θ-Al2O3 (C2/m), N on O's site, charge +2, spin 1/2, on the O site with 3 Al at a mean 1.83 Å, about C1 symmetry, nucleus: Al with 5 O at 1.85 to 2.01 Å and 1 N at 2.08 Å, 2.08 Å from the atom with the most spin by r²SCAN on HSE06 geometries → ²⁷Al quadrupolar coupling constant -2.55 MHz, ∫(ρ↑ − ρ↓) dV over the atom's Voronoi cell -0.002 electrons
aluminum nitride, As(N), charge +3, spin 1/2, about C1 symmetry, nucleus: Al with 3 N at 1.83 to 1.87 Å and 1 As at 2.28 Å, 2.28 Å from the atom with the most spin by DD-PBE0 on HSE06 geometries → ²⁷Al quadrupolar coupling constant 11.9 MHz, ∫(ρ↑ − ρ↓) dV over the atom's Voronoi cell 0.002 electrons
α-quartz silica (P3₂21, No. 154), (Al(Si) + Ge(Si)) complex, charge 0, spin 1/2, about C1 symmetry, nucleus: Al with 4 O at 1.69 to 1.84 Å, part of the defect, 1.84 Å from the atom with the most spin by r²SCAN on HSE06 geometries (remark: HSE06, which gave the structure, may spread the hole too far) → ²⁷Al quadrupolar coupling constant 13.9 MHz, ∫(ρ↑ − ρ↓) dV over the atom's Voronoi cell -0.013 electrons